Simulation summary

[r²SCAN] TiCuAu3 [Cm]: bulk modulus B0 = 157 GPa
[r²SCAN+U] Ta3V5O15 [P-1]: mass density = 6.80 g/cm³, decomposition energy (negative if stable) = 28 meV per atom
[r²SCAN] Na2YScSe4 [R-3m]: bulk modulus B0 = 44 GPa
[r²SCAN] Cu2Ge [Pnma]: Fermi-surface variation of the superconducting energy gap Δ calculated with r2SCAN = 50 %, ξ0 (clean limit, r2SCAN) = 559 nm, r2SCAN London penetration depth λL in the clean limit = 36 nm, λ⟨ω²⟩ (r2SCAN) = 100 meV², logarithmic average phonon frequency ω_log in r2SCAN = 9.7 meV